According to DFT (PBE), Pb2SnTiO6 (space group R3m) has a hole mass (harmonic mean over directions) of 0.870 m_e and an energy relative to the P4/mmm structure of -24.22 meV/atom.
According to DFT (PBEsol), LaFeNi4 (space group P-6m2) has a volume of 14 Å³/atom.